At the MACE-MPA-0 (machine-learned potential) level, orthorhombic In₃Sn (Pmmn, #59) shows a formation energy of 0.02 eV/atom.
According to DFT (PBE), Mg6ZnSe7 (R-3m) has a formation energy of -1.11 eV/atom.
At the LAK level, monoclinic Ga₄Sb₃Bi (Cm, #8) (remark: doubtful: it includes the strain energy of another functional's geometry) shows a formation energy of -0.19 eV/atom.
According to DFT-LDA, triclinic Li₃GaAs₂Mo₂O₁₄ (P-1, #2) (remark: doubtful: it includes the strain energy of another functional's geometry) has a formation energy of -2.06 eV/atom.
According to DFT (PBEsol), trigonal HfTa₂CN₂ (P3m1, #156) has a formation energy of -1.19 eV/atom.
According to r2SCAN+rVV10, CuO (Cmce) has a formation energy of -0.65 eV/atom. In experiments on CuO (C2/c), the formation enthalpy is -155 kJ/mol, or -0.803 eV/atom (298 K, rounded value given as exercise data).
At the TPSS level, tetragonal TaNb₂WRu₂ (P4mm, #99) (remark: doubtful: it includes the strain energy of another functional's geometry) shows a formation energy of -0.22 eV/atom.
According to DFT (PBEsol), tetragonal SrAu₂Se₄ (I4₁/a, #88) (remark: doubtful: it includes the strain energy of another functional's geometry) has a formation energy of -0.61 eV/atom.